1. Ga7PBi6 (space group #119): DFT (PBEsol) density of states within about 0.4 eV of the Fermi energy 0.135 states/eV per atom
2. magnesium copper oxide MgCuO2 (space group #67): PBEsol+SOC density of states within about 0.4 eV of the Fermi energy 0.274 states/eV per atom